Calculated properties

rev-vdW-DF2 predicts that the band of the O-H stretch of OH bonded to Hf (the lower in wavenumber of 2 such; one mode per cell) at the reacting site after the step O-H* + O-Hf(OH)3* → (O)2Hf(OH)2* + H2O (earlier: HfCl4 binds at O-H and loses Cl as HCl, then H2O replaces the grafted group's Cl with OH, releasing HCl (three times)) on amorphous SiO2 slab bearing 4.1 OH per square nanometer of surface (1.5 nm² cell) (remark: one small patch, and a learned potential made the glass; the product may have lower forms) has a mean length of the stretching bonds of 0.971 Å.